Computed values

Compound  Space group  Method  Remark  ΔH_mix relative to Ag2HgSnS2Se2 (P1) and Ag2CdSnS2Se2 (P1) [meV per atom]
Ag6CdHg2Sn3S6Se6  P1, triclinic  TPSSh  doubtful: it includes the strain energy of another functional's geometry  0.154